DFT results

ScNbSe2I5 [#22]; r²SCAN+D4; total magnetic moment per atom 0.0 Bohr magnetons per atom
CaFeAs2 [#129]; r²SCAN; mean atomic volume 20 Å³ per atom
ZrBr [#129]; GGA-PBE; formation energy -0.7 eV per atom
KPdAlBr6 [#11]; r²SCAN+rVV10; mean atomic volume 34 Å³ per atom